Computed values

According to HSE06+D3, GaZn2O2N in Cmc2_1 has an energy of formation of -1.2 eV per atom.
At the r²SCAN level, NbRbN2 in Pbca shows an energy of formation of -1.0 eV per atom.